{"compound": "LaAu₂In₂", "space_group": "I4/mmm, No. 139", "system": "(001) surface plane, 2 In termination above Au", "method": "r²SCAN", "vacuum work function [eV]": 4.31}